Simulation summary

Crystal; Functional; Remark; Energy of adsorption (negative = exothermic) [eV]; Formation energy referenced to gas-phase CH4, H2O, SiH4, HCl and H2 [eV]
SiCl3OC(CH3)(CHC(CH3)(O)) adsorption on Si-terminated CoSi2(111); RPBE//rev-vdW-DF2; "the same calculation in rev-vdW-DF2 missed its lab check; a lower, chelated state may have been missed"; 0.54; 4.59